diamond cubic Si in Fd-3m, interstitial Ir, charge -1 by r2SCAN (remark: such values missed their lab check; one k-point can split like atoms by about 0.3 eV; the frozen core may make Si's shifts 10 to 20% too large) → initial-state Si 2p binding-energy shift from the perfect crystal (mean over 6 atoms 2.4 Å from the defect's centre) -0.32 eV, initial-state Si 2p binding-energy shift from the perfect crystal (one atom 2.9 Å from the defect's centre) -0.17 eV, initial-state Si 2p binding-energy shift from the perfect crystal (mean over 3 atoms 3.2 Å from the defect's centre) -0.32 eV, initial-state Si 2p binding-energy shift from the perfect crystal (mean over 2 atoms 3.9 Å from the defect's centre) -0.33 eV, initial-state Si 2p binding-energy shift from the perfect crystal (one atom 4.0 Å from the defect's centre, the lower in value of 2 sorts there) -0.33 eV, initial-state Si 2p binding-energy shift from the perfect crystal (one atom 4.0 Å from the defect's centre, the higher in value of 2 sorts there) -0.26 eV